Calculated properties

We ran harmonic transition-state theory on optB88-vdW//rev-vdW-DF2 on the reaction Mo(N(CH3)2)2* → Mo(N(CH3)2)* + N(CH3)2* on Si-terminated hexagonal MoSi2(10-11) (remark: the same calculation in rev-vdW-DF2 missed its lab check on barriers; only an estimate, as no saddle converged) and found that its log10 of the forward rate constant in s⁻¹ (200 °C) is 8.6, its log10 of the forward rate constant in s⁻¹ (300 °C) is 9.4, its log10 of the forward rate constant in s⁻¹ (400 °C) is 9.9 and its log10 of the backward rate constant in s⁻¹ (300 °C, per site at unit coverages) is 7.1. When the Σ5 (210)[001] symmetric tilt coincidence-site-lattice boundary in CsCl-type RuAl with Si occupying the Ru site (segregation site: most compressed Ru, boundary area per solute atom = 1.19 nm²) is calculated with r2SCAN meta-GGA (remark: not checked against measurements), the segregation energy from a substitutional site in bulk RuAl (negative if bound) is 0.30 eV. When a C atom (bonded to 3 H and C; one of 3 alike) of intact adsorbed tBuCOOH on Ru(0001), with a quarter layer of O in hcp hollows (2×2) (coverage 0.99 per nm²) is calculated with r2SCAN ΔSCF on r2SCAN+rVV10 geometries (remark: not checked against measurements; the hole is probably overscreened in this small cell; a charge-transfer final state, so the main line may lie higher), the core-level C 1s binding-energy shift (relative to C bonded to 3 H and C in gaseous tBuCOOH, after adding the adsorbate-free surface's work function) is 0.25 eV and the final-state (screening) part of the C 1s shift (relative to C bonded to 3 H and C in gaseous tBuCOOH, after adding the adsorbate-free surface's work function) is -0.80 eV. When H2O adsorbed on a full inhibitor layer of butylphosphonic acid (bound by BuPO3H2 + OH* → PC4H10O3* + H2O; 5.4 per nm²) on a-Al2O3 with an OH site density of 7.2 sites/nm² (cell footprint 1.11 nm²) is calculated with transition-state theory on ωB97M-V//r2SCAN+rVV10 (remark: r2SCAN+rVV10 missed its lab check on layers' densities and losses; one patch of a glass that a learned potential made; the reference surface relaxed to a lower form; the slab has a lower form), the Arrhenius activation energy of molecular desorption (250 °C) is 0.39 eV, the log10 of the rate constant of molecular desorption in s⁻¹ (150 °C) is 11.1, the log10 of the rate constant of molecular desorption in s⁻¹ (250 °C) is 12.0, the log10 of the rate constant of molecular desorption in s⁻¹ (350 °C) is 12.6 and the log10 of the rate constant of molecular desorption in s⁻¹ (450 °C) is 13.0. We ran optB88-vdW//rev-vdW-DF2 on the surface reaction CH2CHCH(CH2)O_ads → CH2CHCHCH2_ads + O_ads on single-crystal Ir(111) (remark: not checked against measurements) and found that its reaction energy (each species adsorbed separately) is -0.39 eV. When the B step (close-packed, with a triangular microfacet) on the (111) surface of Al [Fm-3m] (unreconstructed, one layer high, from the vicinal (775) surface with terraces 15.6 Å wide, for the Al atom with 11 neighbours within 3.41 Å) is calculated with DFT (PBEsol), the outward displacement from the bulk site (normal to the vicinal surface) is 0.12 Å and the mean change in its bond lengths from the bulk is 0.8 %. When diffusion of the interstitial H along the Σ3 (112)[1-10] symmetric tilt grain boundary in rock-salt TiN is calculated with DFT (PBEsol) (remark: not checked against measurements), the migration barrier (along [1-10]) is 1.35 eV, the migration barrier (along [11-1]) is 2.07 eV, the migration barrier in the easiest direction minus the bulk's is 1.06 eV and the migration barrier in the easiest direction minus the bulk's, plus the segregation energy is -1.55 eV. When the reaction SiH2Cl* → SiHCl* + H* on Ni/Si-terminated NiSi(010) (axes b < a < c) is calculated with r2SCAN+rVV10//rev-vdW-DF2 (remark: not checked against measurements), the reaction energy (each species adsorbed separately) is -0.91 eV. When an O atom (bonded to 1 In, 1 Ga and 1 Zn; to 2 In and 1 Ga without the defect; 3.81 Å from the defect) at an O vacancy holding one H (charge -1; as H on metal; the missing O was bonded to 3 In and 1 Zn; nearest metals Zn at 1.8 Å, In at 2.2 Å, In at 2.7 Å, In at 2.8 Å and In at 3.4 Å) in amorphous 2:1:1 indium-gallium-zinc oxide is calculated with r2SCAN meta-GGA (remark: such values missed their lab check; a learned potential made the glass; it may ionize in a larger cell; metals trap two of the electrons, and in HSE06 such forms are almost never as stable as charge +1; the sign means little, as η is near 1), the quadrupole coupling C_Q of ¹⁷O is 3.54 MHz and the field-gradient asymmetry η is 0.97. We ran HSE06 on r2SCAN geometries on a Ga atom (neighbours O at 1.82, 1.87 and 1.89 Å; nearest metal Ga at 2.97 Å; 1.66 Å from the defect) with the most spin in its sphere at an O vacancy (charge +1; the missing O was bonded to 3 Ga and 1 Zn; nearest metals Ga at 1.7 Å, Ga at 2.0 Å, Ga at 2.4 Å, Zn at 2.6 Å and Ga at 3.6 Å) in amorphous In-Ga-Zn oxide (In:Ga:Zn = 1:4:1) (remark: a learned potential made the glass; this form is never the stable one in HSE06) and found that its net s spin on the atom (in its PAW sphere) is 0.095 electrons, its net p spin on the atom (in its PAW sphere) is 0.104 electrons and its net d spin on the atom (in its PAW sphere) is 0.013 electrons. We ran r2SCAN+rVV10 on the ligand transfer F* + Si(CH3)4 → CH3* + SiF(CH3)3, which hands CH3 to a top Hf atom (originally bonded to 6 F) on (100)-oriented HfF4 surface (simulation cell with a 1.52 nm² cross-section parallel to the surface) and found that its Bader charge of the reacting Hf atom at the transition state is 2.84 e, its Bader charge of the reacting F atom at the transition state is -0.79 e, its Bader charge of the reacting Si atom at the transition state is 2.85 e and its Bader charge of the reacting C atom at the transition state is -0.55 e. We ran HISS on an yttrium-on-hafnium substitution in ferroelectric orthorhombic HfO2 (total magnetic moment 1 μB for q = 0 and 0 μB for q = -1) (remark: the same atoms are lower as another defect; such values missed their lab check) and found that its vertical emission energy if radiative (electron capture at charge 0) is 4.50 eV and its vertical photoionization energy (hole release from charge 0) is 2.47 eV. We ran r2SCAN+rVV10 on polar orthorhombic (Pca21) Hf0.5Zr0.5O2 ((001) film at -3% biaxial strain, one quasi-random Hf16Zr16O64 cell, uniform polarization reversal with the polar and spacer layers swapping roles) and found that its mean travel of the anions relative to the cations is 0.622 Å and its effective charge of an anion over its travel is -2.06 e. We ran BEEF-vdW on rev-vdW-DF2 geometries on an ordered monolayer of the thiol C6H5F9S (R-SH → RS* + ½ H2, R = 1H,1H,2H,2H-perfluorohexyl) on clean Cu(111) single-crystal surface (surface density 3.64 molecules per nm², 2 in each cell) (remark: not checked against measurements) and found that its work function of the uncoated surface is 4.97 eV. When the gas-phase reaction [Y(OMe)3]2 → 2 Y(OMe)3 is calculated with a collision-limit estimate on r2SCAN-D4//PBE0-D3(BJ) (remark: not checked against measurements), the log10 of an upper bound on the high-pressure rate constant in s⁻¹ (200 °C) is -6.0, the log10 of an upper bound on the high-pressure rate constant in s⁻¹ (300 °C) is -1.2 and the log10 of an upper bound on the high-pressure rate constant in s⁻¹ (400 °C) is 2.2. When the reaction Zn-O + H2O → Zn-OH + H-O of one molecule with one Zn-O bond in amorphous InGaZnO4 (at one 1.98 Å bond picked as typical, with the attacked Zn bonded to 4 O, and the leaving O to 3 Zn and 1 In at angles of 86°, 109° and 114° to the bond) is calculated with r2SCAN+rVV10 (remark: a learned potential made the glass; other bonds change too; the molecule falls apart with no barrier; includes a lasting rearrangement of the glass), the zero-point correction to the reaction energy (from the free gas and the empty glass) is 0.11 eV. When one impact of a neutral 56 eV Ar atom on graphite(0001) (incident along the normal, on a line that passes 0.70 Å from C at the top and 0.72 Å from C at the top, slab at 0 K, at the moment of the greatest force on the projectile) is calculated with r2SCAN+rVV10 on r2SCAN geometries (remark: not checked against measurements; one trajectory, not a mean), the potential energy (relative to the slab at rest and the projectile far away) is 24.47 eV. When Si_i (intralayer) in free-standing monolayer 2H-MoTe2 is calculated with HSE06 hybrid DFT (remark: a charge is only barely stable), the most stable charge with Fermi level in mid gap is 0.00 e, the highest stable charge is 0.00 e and the lowest stable charge is -1 e. We ran r2SCAN meta-GGA on an O atom (neighbours Ga at 1.89 Å (which has 4 O), Zn at 2.06 Å (4 O), In at 2.11 Å (5 O), In at 2.54 Å (6 O); 3.25 Å from the defect) at interstitial H (charge -1; as H on metal; nearest metals Zn at 1.5 Å, Ga at 2.1 Å, In at 3.3 Å, Zn at 3.4 Å and Ga at 3.5 Å) in amorphous In-Ga-Zn oxide (In:Ga:Zn = 1:2:1) (remark: such values missed their lab check; a learned potential made the glass; usually not the lowest form at this charge; includes a lasting rearrangement of the glass) and found that its quadrupole coupling C_Q of ¹⁷O is 3.39 MHz and its field-gradient asymmetry η is 0.55. We ran optB88-vdW//rev-vdW-DF2 on EtCp adsorbed on Al/Co-terminated CoAl(110) (remark: the same calculation in rev-vdW-DF2 missed its lab check) and found that its formation energy (against CH4(g) and H2(g)) is 5.67 eV. When a lithium-on-gallium substitution in β-Ga2O3 (4-fold O-coordinated Ga site, mean distance 1.84 Å, total magnetic moment 1 μB for q = -1 and 0 μB for q = -2, metastable configuration for q = -2) is calculated with DD-r2SCAN (remark: the host also self-traps holes; such values missed their lab check), the emission width at 0 K (hole capture at charge -2) is 0.53 eV. We ran TASK on C on Si's site near the interface of SiO2 on 4H-SiC(1-100) (1.1 Å into the 4H-SiC from interface 1, at a site bonded to 3 C + 1 O) (remark: one site in one model; the same calculation in HSE06 missed its lab check) and found that its effective correlation energy U (charge 0) is 3.37 eV and its effective correlation energy U (charge -1) is 0.03 eV. When the removal of one surface atom as ZnBr2(g) on HBr/wz-ZnO(10-10) adsorption system (6.0 molecules nm⁻², initially bare surface) (simulation cell with a 1.34 nm² cross-section parallel to the surface) is calculated with HSE06//r2SCAN+rVV10 (remark: not checked against measurements; a rebuilt layer, which a real surface needn't reach; an upper bound), the removal energy (at the easiest site found, with any ligands taken from the surface) is 0.76 eV. When P on In's site in bixbyite In2O3 [Ia-3] (charge +2, on the In site with 6 O at 2.13 to 2.23 Å) is calculated with r2SCAN meta-GGA, the Bader charge of In (mean over 2 atoms 3.8 Å from the defect's centre) is 1.91 e and the Bader charge of O (mean over 2 atoms 4.3 Å from the defect's centre) is -1.26 e.